Computed values

- Y2CoMnO6 (space group P21/c), (10-1) surface, ending in O over O and O, from the bulk band edges: r²SCAN+U valence band maximum below the vacuum level 5.71 eV
- C₈H₁₆FeN₄Na₂O₄S₂ (space group P2₁/c, #14), (100) surface plane, top layer a half-occupied layer of Na, then 2 H, from the bulk band edges: hybrid DFT (HSE06) valence band maximum below the vacuum level 6.26 eV
- C₁₆H₁₂CoN₆S₂ (space group C2/c, #15), (110) surface plane, top layer S, then H and CH₂, from the bulk band edges: r²SCAN+rVV10 valence band maximum below the vacuum level 5.42 eV
- SrCaCoF₇ (space group Pnma, #62), (100) surface plane, top layer F, then CaF₄, from the bulk band edges: hybrid DFT (HSE06) valence band maximum below the vacuum level 9.75 eV
- LiNbO3-type zinc metastannate (space group R3c, #161), (0001) surface plane, top layer a half-occupied layer of Sn, then 3 O, from the bulk band edges: hybrid DFT (HSE06) valence band maximum below the vacuum level 8.50 eV
- PbIn2S4 (space group Pnma), (101) surface, ending in S over InS, S and PbS, from the bulk band edges: hybrid DFT (HSE06) valence band maximum below the vacuum level 6.85 eV
- ScAlO3 perovskite (space group Pnma), (100) surface, ending in 2 O over Sc, from the bulk band edges: hybrid DFT (HSE06) valence band maximum below the vacuum level 7.78 eV
- Mg₄MnTe₄Se (space group I4̄, #82), (110) surface plane, top layer a half-occupied layer of Te, then Mg, from the bulk band edges: r²SCAN+rVV10 valence band maximum below the vacuum level 6.17 eV
- skutterudite iridium triarsenide, (310) surface plane, top layer As, then 2 As and 2 As, from the bulk band edges: DFT (r2SCAN) valence band maximum below the vacuum level 4.50 eV
- Ti₃Sn₂O₁₀ (space group Cmm2, #35), (110) surface plane, top layer 5 O, then Ti₄Sn, from the bulk band edges: DFT (r2SCAN) valence band maximum below the vacuum level 7.80 eV
- lanthanum iron borate (space group R32, #155), (112̄3) surface plane, top layer O, then 2 O and LaO, from the bulk band edges: r²SCAN+U valence band maximum below the vacuum level 6.68 eV
- chalcopyrite CuBSe2 (space group I-42d), (102) surface, ending in Se over Cu2B2Se2, from the bulk band edges: DFT (r2SCAN) valence band maximum below the vacuum level 5.02 eV
- InTa₃O₉ (space group P2₁/m, #11), (102) surface plane, top layer 2 O, then O, from the bulk band edges: hybrid DFT (HSE06) valence band maximum below the vacuum level 8.16 eV
- BaCoF₅ (space group P2₁2₁2₁, #19), (001) surface plane, top layer 2 F, then BaF, from the bulk band edges: r²SCAN+U valence band maximum below the vacuum level 7.31 eV
- arsenic triselenide (space group Pnma, #62), (201) surface plane, top layer Se, then As₃Se₃, from the bulk band edges: hybrid DFT (HSE06) valence band maximum below the vacuum level 5.56 eV
- BeSnAsP (space group Cc, #9), (201̄) surface plane, top layer As, then Be, from the bulk band edges: DFT (r2SCAN) valence band maximum below the vacuum level 5.04 eV
- ZnAl₂SeS₃ (space group P1, #1), (001) surface plane, top layer a half-occupied layer of Al, then Se, from the bulk band edges: hybrid DFT (HSE06) valence band maximum below the vacuum level 7.25 eV
- yttrium iodide (space group R3̄, #148), (101̄1) surface plane, top layer I, then I and Y, from the bulk band edges: hybrid DFT (HSE06) valence band maximum below the vacuum level 7.49 eV
- bismuth niobate (space group Cmc2₁, #36), (010) surface plane, top layer O, then Bi, from the bulk band edges: hybrid DFT (HSE06) valence band maximum below the vacuum level 7.40 eV
- Pb3SnTe4 (space group P4/mmm), (110) surface, ending in Pb3SnTe4 over Pb3SnTe4, from the bulk band edges: r²SCAN+rVV10 valence band maximum below the vacuum level 4.18 eV
- Hf₂Ru₃Sb₂ (space group R3m, #160), (011̄5) surface plane, top layer Sb, then Ru, from the bulk band edges: DFT (r2SCAN) valence band maximum below the vacuum level 4.12 eV
- CaGa₄O₇ (space group C2/c, #15), (111) surface plane, top layer O, then Ca, Ga and O, from the bulk band edges: DFT (r2SCAN) valence band maximum below the vacuum level 6.77 eV
- Ba₃CaRuO₆ (space group R3̄c, #167), (101̄1) surface plane, top layer Ba, then O, from the bulk band edges: hybrid DFT (HSE06) valence band maximum below the vacuum level 3.26 eV
- SrMgO₂ (space group Pnma, #62), (100) surface plane, top layer Mg (out of SrMg), then a half-occupied layer of O, Sr (out of SrMg), O, O, SrMg, 2 O, SrMg and O, from the bulk band edges: DFT (r2SCAN) valence band maximum below the vacuum level 3.91 eV
- Ba3In4O9 (space group R32), (01-12) surface, ending in O over Ba, from the bulk band edges: DFT (r2SCAN) valence band maximum below the vacuum level 4.60 eV
- beryllium bromide (space group Ibam, #72), (010) surface plane, top layer Br, then Be, from the bulk band edges: hybrid DFT (HSE06) valence band maximum below the vacuum level 7.82 eV
- La₆BO₆N₃ (space group Cmcm, #63), (100) surface plane, top layer La₆BO₆N₃, then La₆BO₆N₃, from the bulk band edges: hybrid DFT (HSE06) valence band maximum below the vacuum level 3.56 eV
- SrSn(PO₄)₂ (space group C2/c, #15), (201̄) surface plane, top layer a half-occupied layer of Sr, then O, from the bulk band edges: hybrid DFT (HSE06) valence band maximum below the vacuum level 8.69 eV
- Ag₂ZnSiO₄ (space group Pc, #7), (010) surface plane, top layer O, then AgZnO, from the bulk band edges: DFT (r2SCAN) valence band maximum below the vacuum level 6.09 eV
- Mg₄VO₅ (space group I4/m, #87), (001) surface plane, top layer Mg₄VO₅, then Mg₄VO₅, from the bulk band edges: hybrid DFT (HSE06) valence band maximum below the vacuum level 2.87 eV
- ordered InAs₀.₅P₀.₅ (space group P4̄m2, #115), (100) surface plane, top layer InAs, then InP, from the bulk band edges: r²SCAN+rVV10 valence band maximum below the vacuum level 5.20 eV
- beryllium nitride (space group P6₃/mmc, #194), (101̄0) surface plane, top layer Be₂N, then Be₂N₂, from the bulk band edges: hybrid DFT (HSE06) valence band maximum below the vacuum level 5.70 eV